DFT results

* Al₄MoNi₅ (P4/mmm), biaxial ε∥ = +0.5%, (001) plane: LDA DOS near EF (about ±0.2 eV) 0.606 states/eV per atom